[r²SCAN] TaTi (P4/nmm), -1.5% biaxial strain in the (100) plane: average DOS within approximately ±0.2 eV of the Fermi level = 1.762 states/eV per atom, ⟨vF⟩ = 3.382 10⁵ m/s, energy relative to the unstrained structure = 4.431 meV atom⁻¹, average of the two in-plane principal stresses (tension taken as positive) = -2.428 GPa
[GGA-PBEsol] HfSnSSe3, two-dimensional structure, fixed TiSnSSe3 cell: average DOS within approximately ±0.2 eV of the Fermi level = 0.180 states/eV per atom